amorphous oxide of Ga and Zn in the atomic ratio 5:1, Ga atom (bonded to 4 O; 2.77 Å from the defect) at an O vacancy holding one H (charge +1; as H on metal; the missing O was bonded to 3 Ga; nearest metals Ga at 1.8 Å, Ga at 1.8 Å, Ga at 2.0 Å, Zn at 2.9 Å and Ga at 3.0 Å) by HSE06 on r²SCAN geometries (remark: such values missed their lab check; a learned potential made the glass) -> C_Q (e²qQ/h) of ⁷¹Ga -9.3 MHz